First-principles data

formula & space group & theory & result \\
\hline
monoclinic BaLi2GeTeS3 & Cm & r²SCAN+rVV10 & effective mass of electrons 0.45 m_e \\
monoclinic Ti2MgS4 & C2/m & r²SCAN & 3d-projected electron count per Ti site in the occupied bands 2.7; EF-referenced center of mass of the occupied Ti 3d partial DOS -2.95 eV; 3p-projected electron count per S site in the occupied bands 4.9; EF-referenced center of mass of the occupied S 3p partial DOS -3.94 eV \\
triclinic C3H6K2N10O4 & P-1 & r²SCAN+rVV10 & theoretical Eg (direct) 3.12 eV \\
LaAl5 & Cmmm & r²SCAN & E_form -0.2 eV atom⁻¹ \\